{"formula": "perovskite SrHfO3:Ta,N (1 Ta_Hf + 1 N_O per 8 f.u.)", "case": "lowest-energy config. found, stress = 0, SG P1, pseudocubic a ≤ b ≤ c", "xc": "PBEsol on r2SCAN+rVV10 geometries", "remark": "not checked against measurements", "average nitrogen Born charge along a [e]": -2.00, "mean Born effective charge Z*bb of N [e]": -2.01, "Born effective charge along c averaged over all N ions [e]": -5.74}
{"formula": "rutile TiO2 with 2 Ta for Ti and 2 N for O in 8 formula units", "case": "lowest arrangement found, stress-free, space group P1, the ideal rutile cell's axes a ≤ b", "xc": "PBEsol on r2SCAN+rVV10 geometries", "remark": "not checked against measurements", "average nitrogen Born charge along a [e]": -3.94, "mean Born effective charge Z*bb of N [e]": -3.77, "Born effective charge along c averaged over all N ions [e]": -4.69, "average oxygen Born charge along a [e]": -3.06, "mean Born effective charge Z*bb of O [e]": -3.10, "Born effective charge along c averaged over all O ions [e]": -3.72}